Calculated properties

Q: What does PBE give for a (11$\bar{2}$0)-oriented trigonal ordered In$_{0.5}$Ga$_{0.25}$Al$_{0.25}$P surface [P3m1] (film thickness 6.1 Å)?
A: The calculated energy gap is 1.20 eV.
Experiment gives bulk In0.5Ga0.25Al0.25P (alloy, F-43m) a band gap of 2.25 eV (disordered alloy, at direct-indirect crossover composition).

Q: What does PW91 give for a (11$\bar{2}$0)-oriented trigonal SnSi$_5$ surface [P3m1] (hydrogen-terminated film, 6.0 Å thick)?
A: The E$_{vac}$ − E$_{CBM}$ is 3.42 eV.

Q: What does LDA give for a neutral Mo vacancy in hexagonal MoB$_2$ [P6$_3$/mmc] (48-atom simulation cell)?
A: The mean density of states in a window of roughly ±0.4 eV centred on E$_F$ is 0.283 states/eV per atom.

Q: What does PBE give for a (110)-oriented monoclinic NiCu$_2$ surface [C2/m] (film thickness 4.9 Å)?
A: The vacuum work function is 4.56 eV.

Q: What does PBE give for a (010)-oriented orthorhombic PdNiGeSi surface [Pmc2$_1$] (film thickness 6.1 Å)?
A: The vacuum work function is 4.18 eV.

Q: What does PBEsol give for a (110) thin film of CsCl (ca. 14 Å thick, outermost chlorine exchanged for iodine)?
A: The mean nearest-neighbour distance is 3.530 angstrom, the thickness excluding van der Waals radii is 12.42 angstrom and the separation between a replacement atom and the closest atom in the rest of the thin film is 3.550 angstrom.

Q: What does LDA give for the (0001) surface of 4H-Ge [P63/mmc] (6.7 Å film, hydrogen-capped)?
A: The VBM depth below vacuum is 4.61 eV.

Task: estimate the r²SCAN result for an ultrathin sheet of MoTe$_2$.
Answer: E$_{vac}$ − E$_{CBM}$ 3.68 eV

Q: What does r²SCAN give for an ultrathin sheet of monoclinic MoSeTe [Cm] (2 ML) (remark: doubtful)?
A: The hole conductivity effective mass (directional harmonic mean) is 0.770 m₀.

Task: estimate the MACE-MPA-0 (machine-learned potential) result for neutral Te on the Sb site in trigonal YGe$_2$SbTe$_5$ [P3m1] (relative to the pure elements, supercell of 36 atoms) (remark: doubtful: it includes the strain energy of another functional's geometry).
Answer: ΔE$_f$ 0.76 eV

Q: What does PBE give for monoclinic GaAl$_5$PSb$_4$As [Pm]?
A: The conduction-band effective mass is 0.12 m₀.

Q: What does LDA give for tetragonal YVAl$_6$ [I4mm]?
A: The mean density of states in a window of roughly ±0.2 eV centred on E$_F$ is 0.436 states/eV per atom.